DFT results

crystal	symmetry	theory	remark	result
ScGa4N5	I4/m	PBEsol	doubtful	mh* (harmonic average over directions) 0.526 mₑ
Ba2CuO2Se	P4/mmm	SevenNet-0 (machine-learned potential)	-	volume 21.0 Å3/atom